Simulation summary

Al6P2As3Sb [P3m1], neutral phosphorus-on-antimony antisite (P_Sb), 48-atom cell, from the pure elements / optB88-vdW (remark: doubtful: it includes the strain energy of another functional's geometry) / formation energy: -1.6 eV
SrCaY4S8 [R3m], neutral vacant sulfur site (Va_S) (next to 1 Sr and 3 Y), 28-atom cell, from the pure elements / PET-OMat-S (machine-learned potential) / formation energy: 4.6 eV
Ca2MgSbBi [Cmc21], neutral Sb vacancy, 30-atom cell, from the pure elements / PBEsol / formation energy: 3.2 eV
Cr3Si-type Nb3Sb, neutral vacant antimony site (Va_Sb), 32-atom cell, Sb-rich / optB88-vdW (remark: doubtful: it includes the strain energy of another functional's geometry) / formation energy: 4.5 eV